Simulation summary

reaction BF(NH2)(g) + e⁻ → BF⁺(g) + NH2(g) + 2e⁻
functional: ωB97M-V//ωB97X-D3(BJ)
remark: not checked against measurements
minimum energy thermochemically required for the reaction at 0 K: 14.35 eV

amorphous Si3N4 (NH2: 4.3 nm⁻², NH: 4.3 nm⁻²), N atom (bonded to 2 C and Sn, and to Si of the surface) of intact adsorbed Sn(NMe2)4, coverage 0.86 per nm²
functional: r²SCAN+rVV10
remark: one small patch, and a learned potential made the glass; the surface is metastable, as it has a lower form; partly dissociated, with a bond stretched by over 18%; a bond of the surface opens
d(N–C): 1.48 angstrom
d(N–Sn): 2.40 angstrom
N–Si(surf) bond length: 1.83 angstrom
vertical distance above the highest heavy atom of the adsorbate-free surface: 0.3 angstrom

gaseous AlMe2(acac), name: (acetylacetonato)dimethylaluminium
functional: binary-encounter-Bethe (BEB) theory on Hartree-Fock orbitals with an ωB97M-V threshold
remark: not checked against measurements
total ionization cross section at an incident electron energy of 10 eV: 0.228 Å²
total ionization cross section at an incident electron energy of 12 eV: 0.836 Å²
total ionization cross section at an incident electron energy of 15 eV: 2.53 Å²
total ionization cross section at an incident electron energy of 20 eV: 7.05 Å²
total ionization cross section at an incident electron energy of 30 eV: 14.2 Å²
total ionization cross section at an incident electron energy of 50 eV: 20.4 Å²

F on O's site in amorphous In-Ga-Zn oxide (In:Ga:Zn = 4:1:1), at an O site originally bonded to Ga at 2.00 Å, Zn at 2.07 Å, In at 2.27 Å, In at 2.30 Å
functional: DD-PBE0
remark: a learned potential made the glass; not checked against measurements; one site in one model
ΔE_rxn of O vacancy filling (½F2 reference, charge +2 → +1, E_F = E_C, negative when favored): -4.13 eV

amorphous indium gallium zinc oxide with an atomic ratio of In:Ga:Zn = 2:2:1, In atom (bonded to 5 O; 2.77 Å from the defect) at interstitial H (charge -1; as a hydroxyl; nearest metals In at 2.6 Å, In at 2.8 Å, In at 2.9 Å, Ga at 3.0 Å and In at 3.1 Å)
functional: LAK on r²SCAN geometries
remark: such values missed their lab check, which had only other elements; a learned potential made the glass; the structure isn't a minimum in HSE06; metals trap two of the electrons, and in HSE06 such forms are almost never as stable as charge +1; includes a lasting rearrangement of the glass
C_Q (e²qQ/h) of ¹¹⁵In: -334 MHz

formation of AlH* and N(CH3)2* from AlH(N(CH3)2)* on the RuAl(100) surface terminated by Al atoms
functional: RPBE//rev-vdW-DF2
E_a from the adsorbed reactant: 1.05 eV

tetragonal BaTiO3 [P4mm], Sn on Ba's site
functional: DFT-r2SCAN
remark: the perfect host is probably unstable at 0 K
number of unpaired electrons per defect of charge +2: 0.0
number of unpaired electrons per defect of charge +1: 1
number of unpaired electrons per defect of charge 0: 0.0
Sn local moment for q = +1 (PAW sphere): 0.40 Bohr magnetons

reaction Ta((CH3)3CN)(N(CH3)2)(NH3)* → Ta((CH3)3CN)(N(CH3)2)* + NH3* on N-terminated ε-TaN(10-11)
functional: r²SCAN+rVV10//rev-vdW-DF2
remark: this method puts whole depositions too far uphill
ΔE_rxn (species adsorbed separately): -0.43 eV

O vacancy near the interface of monoclinic HfO2(001) on amorphous SiO2, 2.5 Å into the monoclinic HfO2 from interface 1, at a site bonded to 4 Hf
functional: HISS
remark: one site in one model; a metastable level in HSE06; the same calculation in HSE06 missed its lab check
(+2/+1) charge transition level above the VBM of monoclinic HfO2: 4.18 eV
(+1/0) charge transition level above the VBM of monoclinic HfO2: 4.08 eV

(0001) face of ruthenium with 25% of its hcp hollows filled by oxygen in a 2×2 superstructure, O atom (bonded to Ru, and to 3 Ru of the surface; one of 2 alike) of intact adsorbed RuO4, coverage 0.99 per nm²
functional: r²SCAN on r²SCAN+rVV10 geometries
remark: partly dissociated, with a bond stretched by over 18%; at best metastable, as a reacted form is lower
ground-state q_Bader(O): -0.89 e
Bader charge of O with the core hole (hole charge included): -0.67 e
increase in the adsorbate's Bader electron population with the core hole (an overestimate of the charge transfer): 0.82

free-standing (100) slab of polar orthorhombic (Pca21) HfO2 with 6 cation layers, polar axis c, with 1 × (O added as a peroxide) on each face per 25 Å² cell
functional: HSE06 on r²SCAN+rVV10 geometries
remark: not checked against measurements
surface formation energy (mean of both faces, relative to the crystal and free O2 at 0 K): 1.70 J m⁻²
formation energy relative to monoclinic P21/c bulk and gas-phase O2 at 0 K: 519.3 meV per cation
bulk energy of the parent phase with respect to monoclinic P21/c bulk: 72.4 meV per cation
oxygen adsorption energy E_ads per adatom in the peroxo configuration, with respect to the clean film and O2 (exothermic if negative): 0.277 eV
absolute difference in E_vac between the top and bottom surfaces: 0.00 eV
shift in bulk-based ionization potential from the bare-slab value (averaged over both surfaces): -0.20 eV

*SiHOH → *OH + *SiH on the Si-terminated (112) facet of tetragonal-phase MoSi2
functional: RPBE//rev-vdW-DF2
E_a from the adsorbed reactant: 0.40 eV

gas-phase dissociation NbMe3 → NbMe2 + CH3
functional: r²SCAN-D4//ωB97X-D3(BJ)
remark: not checked against measurements
bond dissociation energy D_0: 2.63 eV

SiO2 (amorphous), reaction Si-O + CH3OH → Si-OCH3 + H-O of one molecule with one Si-O bond, at one 1.61 Å bond picked as typical, with the attacked Si bonded to 4 O, and the leaving O to 2 Si at an angle of 158° to the bond
functional: rev-vdW-DF2 on r²SCAN+rVV10 geometries
remark: the same calculation in r2SCAN+rVV10 missed its lab check on reaction energies; a learned potential made the glass
reaction energy relative to the gas-phase molecule and the pristine glass (negative = exothermic): 0.49 eV

Si substituting for Co at the coincidence interface of B20 CoSi(001) with Ti-terminated TiN(111), substituting for Co 1.0 Å from the interface plane, one antisite atom per 1.15 nm², matched at 6:15 surface cells, rotated by 0°, TiN strained by 1.5% and -2.4%
functional: DFT-r2SCAN
remark: not checked against measurements; an idealized interface, with no sites tried inside the TiN; the host has moments that may be an artifact; the interface was relaxed in a higher electronic state
solute binding energy relative to a substitutional site in bulk CoSi, negative if bound: -2.04 eV

gaseous SeO2, name: selenium dioxide
functional: PBE0-D3(BJ)//ωB97X-D3(BJ)
first vertical ionization energy: 11.76 eV

Σ5 (210)[001] symmetric tilt grain boundary in CsCl-type RhAl
functional: LAK + Landauer transport
remark: the same calculation in r2SCAN missed its lab check on pure metals' clean boundaries
area-specific resistance: 3.84 fΩ m²
electron reflection coefficient R (mean): 61.8 %
Landauer conductance per unit cross-sectional area: 0.1611 ×10¹⁵ S/m²

gas-phase dissociation SiCl3(OtBu) → SiCl2(OtBu) + Cl
functional: PBE0-D3(BJ)//ωB97X-D3(BJ)
remark: not checked against measurements
bond dissociation energy D_0: 4.68 eV

detachment of CH2CHCH2 from surface-bound Mo(CH2CHCH2), with both CH2CHCH2 and Mo staying adsorbed, on Mo(111)
functional: RPBE//rev-vdW-DF2
remark: this method puts whole depositions too far uphill
ΔE_rxn (species adsorbed separately): 0.40 eV

gas-phase dissociation RhMe(CO)4⁺ → Rh(CO)4⁺ + CH3
functional: ωB97M-V//ωB97X-D3(BJ)
remark: not checked against measurements
D(0 K): 0.80 eV

amorphous In3GaZn2O8 capped with amorphous Al2O3, O atom (bonded to 2 Al at 1.69 to 1.70 Å with an angle of 136°; 3.7 Å from the defect's centre; 1.9 Å into the amorphous Al2O3 from the interface) at an O vacancy (charge +2; 4.2 Å into the amorphous Al2O3 from the interface) in a stack
functional: PBEsol ΔSCF on HSE06 geometries
remark: atoms' shifts narrowly missed their lab check; one small model of the interface; includes a wider rearrangement of the stack
O 1s core-level shift relative to the same atom in the defect-free structure: 0.18 eV
initial-state contribution to the O 1s core-level shift relative to the same atom without the defect: 0.17 eV
screening part of the defect-induced O 1s core-level shift (same atom, with vs. without the defect): 0.01 eV

bare Si0.5Ge0.5(100) slab with surface dimers buckled in a p(2 × 2) pattern, I atom (bonded to Si of the surface) of reacted SiH2I2 (split into H2ISi (on Ge and Si) and I (on Si)), coverage 0.82 per nm²
functional: PBEsol ΔSCF on r²SCAN+rVV10 geometries
remark: its lab check passed, but had no case like this; one random arrangement of the alloy; other products may be lower
I 3d5/2 core ionization energy (relative to the vacuum level of the surface with no adsorbate, calibrated using one experimental peak): 624.49 eV

reaction WHCp2* → WH(Cp)* + (Cp)* on W(110)
functional: harmonic transition-state theory on RPBE//rev-vdW-DF2
log10(k_1/s⁻¹), forward step, T = 200 °C: 11.2
log10(k_1/s⁻¹), forward step, T = 300 °C: 11.4
log10(k_1/s⁻¹), forward step, T = 400 °C: 11.6
log10(k_rev/s⁻¹) at 300 °C, per site at unit coverages: 7.2

an isolated pair of neutral H and Ta atoms, lowest electronic state found, relative to the separate atoms
functional: scalar-relativistic r²SCAN
remark: not checked against measurements
V(r = 0.07 Å): 7999.0 eV
V(r = 0.1 Å): 4560.4 eV
V(r = 0.125 Å): 3128.2 eV
V(r = 0.15 Å): 2247.4 eV
V(r = 0.2 Å): 1254.0 eV
V(r = 0.25 Å): 758.3 eV

SiCl2CH3* → CH3* + SiCl2* on Si-terminated RhSi(011) (MnP-type, b < a < c)
functional: optB88-vdW//rev-vdW-DF2
remark: not checked against measurements
ΔE_rxn (species adsorbed separately): -0.49 eV

*SiBrCl3 → *SiBrCl2 + *Cl on NbSi2(10-12) (Si-terminated)
functional: RPBE//rev-vdW-DF2
remark: the reactant is unbound in this method, so this means little
E_a from the adsorbed reactant: 0.73 eV

S substituting for Ti at the coincidence interface of C54 TiSi2(001) with Si-terminated 3C-SiC(111), one solute atom per 0.59 nm², matched at 3:7 surface cells, rotated by 10.7°, SiC strained by 1.6% and 1%, with a the shortest axis and c the longest
functional: RPBE
remark: not checked against measurements; an idealized interface, with no sites tried inside the SiC; the solute relaxes over 1 Å off that site
E_seg at the most stable segregation site, relative to a substitutional site in bulk TiSi2 (negative if bound): -2.57 eV

gas-phase ion-pair formation e⁻ + AlCl2(StBu) → AlCl2⁻ + StBu⁺ (rearranged) + e⁻
functional: PBE0-D3(BJ)//ωB97X-D3(BJ)
remark: not checked against measurements
minimum energy thermochemically required for the reaction at 0 K: 7.80 eV

tetragonal PbTiO3 [P4mm], Ru on Ti's site
functional: G₀W₀@r²SCAN + r²SCAN relaxation energies
remark: less sure for a partly filled d or f shell; a charge may not be stable; the host's gap is unsure; not converged with the cell's size; not checked against measurements
trap level E_t − E_v (−/2−): 2.51 eV

vacuum-separated ZrO2 (101) slab containing 6 cation planes and constructed from the tetragonal structure (space group P42/nmc), indexed on a 3.6 × 3.6 × 5.2 Å cell, bare, doped with 1 Ti for Zr per 45 Å² cell, dopants in the middle layers
functional: LDA on r²SCAN+rVV10 geometries
remark: not checked against measurements
dissolution energy of rutile TiO2 with displaced host cations forming monoclinic ZrO2: 0.280 eV per Ti
magnitude of the change in the vacuum-level step ΔE_vac due to doping: 0.02 eV

F-terminated Si(111) with one F per top-layer Si atom, etch step (*Si)2SiF2 + HF(g) → (*Si)SiF3 + *SiH (HF breaking the Si-Si back bond; once the site has reacted with 1 F2), 1.15 nm² cell
functional: HSE06-D3(BJ)//r²SCAN+rVV10 with a CCSD(T) cluster correction
remark: r2SCAN+rVV10 missed its lab check on barriers; an adsorbed atom starts beneath the surface
barrier height measured from the adsorbed state: 1.57 eV
apparent activation barrier relative to the separated reactants: 1.43 eV
overall activation energy, taken as the largest climb from any state to a later one: 1.57 eV

amorphous InGaZnO4, O atom (bonded to 2 In and 1 Ga; 3.33 Å from the defect) at interstitial H (charge -1; as H on metal; nearest metals Zn at 1.6 Å, Zn at 1.7 Å, In at 3.2 Å, In at 3.2 Å and Ga at 3.3 Å)
functional: DFT-r2SCAN
remark: not checked against measurements; a learned potential made the glass; usually not the lowest form at this charge; without the cell's charged background, about 0.2 eV higher per unit of positive charge; with the core hole its sign may differ
initial-state chemical shift of the O 1s binding energy from its mean in the defect-free film: -0.14 eV
initial-state O 1s core-level binding energy shift relative to the same atom in the defect-free structure: 0.16 eV